First-principles data

crystal & theory & remark & calculated band gap E_g of the bottom layer [eV] & calculated band gap E_g of the top layer [eV] \\
\hline
2D heterostructure PtSeS/PbFI & HSE06 with a spin-orbit shift & - & 2.692 & 2.111 \\
2D heterostructure PbI2/ZrNI & HSE06 with a spin-orbit shift & - & 1.168 & 2.450 \\
SnS on BiClTe & HSE06 with a spin-orbit shift & - & 1.337 & 2.126 \\
MoSi2N4 on BiTeCl & HSE06 with a spin-orbit shift & unreliable, as it has next to no gap & 1.337 & 2.396 \\
PbBi2Te4 on SnSe2 & HSE06 with a spin-orbit shift & - & 1.452 & 0.449 \\
Bi2Te2Se on In2Se3-oct & HSE06 with a spin-orbit shift & - & 1.504 & 0.506 \\
2D heterostructure WTeSe/Bi2Se3 & HSE06 with a spin-orbit shift & unreliable, as it has next to no gap & 0.792 & 1.493 \\
2D heterostructure PbI2/PtSeTe & HSE06 with a spin-orbit shift & - & 1.131 & 2.450 \\
2D heterostructure ZnPS3/PbI2 & HSE06 with a spin-orbit shift & - & 2.450 & 3.430 \\
2D heterostructure W0.75Mo0.25Te2/Bi2Se3 & HSE06 with a spin-orbit shift & unreliable, as it has next to no gap & 0.792 & 1.223 \\
2D heterostructure BiBrTe/TiNBr & HSE06 with a spin-orbit shift & - & 1.597 & 1.226 \\
Bi2Te3 on GeH & HSE06 with a spin-orbit shift & unreliable, as it has next to no gap & 1.952 & 0.439 \\